Calculated properties

When GePb2Sn (R-3m, No. 166) is calculated with rev-vdW-DF2, the formation energy is 0.20 eV/atom.
When ClHOSr (P63mc, No. 186) is calculated with DFT (r2SCAN), the formation energy is -2.35 eV/atom.
When GaInK2O4 (P2/m, No. 10) is calculated with RPA@r²SCAN, the formation energy is -1.87 eV/atom.
We ran RPA@r²SCAN on CsCo2P2 (I4/mmm) (remark: doubtful: it includes the strain energy of another functional's geometry) and found that its formation energy is -0.51 eV/atom.
We ran DFT (r2SCAN) on HfTeH2 (I4mm) and found that its formation energy is -0.61 eV/atom.
When Ca2GeMg2Sn (Imma, No. 74) is calculated with hybrid DFT (HSE06), the formation energy is -0.58 eV/atom.
When GeO6SnZn2 (R3, No. 146) is calculated with SevenNet-0+D3(BJ) (machine-learned potential), the formation energy is -1.64 eV/atom.
We ran DFT-PBEsol on RuRh2Al3 (P4/mmm) and found that its formation energy is -0.97 eV/atom.
We ran DFT (r2SCAN) on W2Nb2GeSi7 (P4mm) and found that its formation energy is -0.32 eV/atom.
When HfNi2Zr (Amm2, No. 38) is calculated with WC (remark: doubtful: it includes the strain energy of another functional's geometry), the formation energy is -0.50 eV/atom.
We ran AM05 on Cd4MgSe5 (R3m, No. 160) and found that its formation energy is -0.72 eV/atom.
We ran TPSS on Sr2AgZn (Amm2) (remark: doubtful: it includes the strain energy of another functional's geometry) and found that its formation energy is -0.20 eV/atom.
When Lu4S5Te (Pm, No. 6) is calculated with r²SCAN+D3(BJ) (remark: doubtful: it includes the strain energy of another functional's geometry), the formation energy is -2.19 eV/atom.
We ran mBEEF on AsPdY (P63mc, No. 186) and found that its formation energy is -1.34 eV/atom.
We ran DFT (r2SCAN) on AlGaPt2Zr2 (P-6m2, No. 187) and found that its formation energy is -1.02 eV/atom.
We ran DFT-PBEsol on As3Ga5Sb2 (I-4m2, No. 119) and found that its formation energy is -0.21 eV/atom.